Calculated properties

a (100)-oriented Ti5WZn2 surface [I4/mmm] (9.0 Å film) was studied in HISS, where its N(E) within ~0.2 eV of EF equals 0.756 states/eV per atom.

a (110)-oriented Cu8As surface [I4/mmm] (10.8 Å film) was studied in DFT (LDA), where its N(E) within ~0.2 eV of EF equals 0.318 states/eV per atom.

Within DFT-r2SCAN, Ta3WMo2 [P4/mmm] is found to have a N(E) within ~0.2 eV of EF of 0.707 states/eV per atom.

Within DFT-PBEsol, the (111) surface of Cs2TcBr6 [Fm-3m] (12.1 Å film) is found to have a N(E) within ~0.2 eV of EF of 1.457 states/eV per atom.

The (010) surface of Au3Ag2CuIn2 [Cm] (6.0 Å film) was studied in DFT-HSE06, where its N(E) within ~0.2 eV of EF equals 0.271 states/eV per atom.

ScHfAu4 [C2/m] was studied in vdW-DF3-opt2, where its N(E) within ~0.2 eV of EF equals 0.226 states/eV per atom.

a (10-10)-oriented La3RhPt2In3 surface [P-62m] (13.3 Å film) was studied in r²SCAN+SOC, where its N(E) within ~0.2 eV of EF equals 0.664 states/eV per atom.

a (101)-oriented PtIn4 surface [P4/nbm] (6.4 Å film) was studied in v2-sregTM (remark: doubtful), where its N(E) within ~0.2 eV of EF equals 0.512 states/eV per atom.

Within DFT-r2SCAN, a film with its surfaces parallel to the (10-10) planes of Ti2Ge (about 12 Å thick, with W for the outermost Ti) is found to have a N(E) within ~0.2 eV of EF of 0.656 states/eV per atom.

Within r²SCAN+rVV10, a (10-11)-oriented Mo6Ni7 surface [R-3m] (12.1 Å film) is found to have a N(E) within ~0.2 eV of EF of 1.206 states/eV per atom.

The (0001) surface of Mg2PdAl [P63/mmc] (8.6 Å film) was studied in DFT-r2SCAN, where its N(E) within ~0.2 eV of EF equals 0.295 states/eV per atom.

a (010)-oriented Y2Rh2Zn surface [C2/c] (5.3 Å film) was studied in DFT-PBEsol, where its N(E) within ~0.2 eV of EF equals 0.636 states/eV per atom.

Within DFT-PBEsol, Rh3Pd [P4/mmm] is found to have a N(E) within ~0.2 eV of EF of 1.453 states/eV per atom and a mean Fermi velocity ⟨vF⟩ of 3.621 10⁵ m/s.

Within r²SCAN+D3(BJ)-ATM, LaAu2ZnGa2 [P-3m1] is found to have a N(E) within ~0.2 eV of EF of 0.429 states/eV per atom.

Within HISS+SOC, LaC8 [P6/mmm] is found to have a N(E) within ~0.2 eV of EF of 0.147 states/eV per atom.

Within DFT-r2SCAN, a film with its surfaces parallel to the (001) planes of YbPdZn (about 8 Å thick, with Y for the outermost Yb) is found to have a N(E) within ~0.2 eV of EF of 0.455 states/eV per atom.

a (101)-oriented Sr4Mg5La surface [P4/mmm] (12.0 Å film) was studied in WC, where its N(E) within ~0.2 eV of EF equals 0.937 states/eV per atom.

Within DFT-HSE06, VCo3Ga2 [P4/mmm] is found to have a N(E) within ~0.2 eV of EF of 0.402 states/eV per atom.

Within DFT-PBEsol, a (001)-oriented orthorhombic GdVO3 surface (7.9 Å film) (remark: not the ground state) is found to have a N(E) within ~0.2 eV of EF of 0.584 states/eV per atom, a spin polarisation of the electronic states near the Fermi level of 47.00 % and a maximum local spin moment of 6.870 μB.

Within optB88-vdW, a (11-20)-oriented TiNbMo surface [P3m1] (8.9 Å film) is found to have a N(E) within ~0.2 eV of EF of 1.232 states/eV per atom.

Within DFT-HSE06, the (001) surface of ScZr2Fe [Pnma] (8.5 Å film) is found to have a N(E) within ~0.2 eV of EF of 0.862 states/eV per atom.

Within DFT (LDA), MgY5Sc4 [P4/mmm] is found to have a N(E) within ~0.2 eV of EF of 1.587 states/eV per atom.

A (100) film of BaAg3In (about 8 Å thick, with Cu for the outermost Ag) was studied in HSEsol+SOC, where its N(E) within ~0.2 eV of EF equals 0.430 states/eV per atom.

Within DFT-r2SCAN, SrCaAg3 [Cmcm] is found to have a N(E) within ~0.2 eV of EF of 0.453 states/eV per atom.